First-principles data

Crystal  Symmetry  Functional  Remark  Mixing energy relative to CsAgPo and CsCuPo in the P4/nmm structure [meV atom⁻¹]
Cs4CuAg3Po4  I-42m  r²SCAN+D3(BJ)-ATM  doubtful: the cell and its end members may not have kept one structure  6.378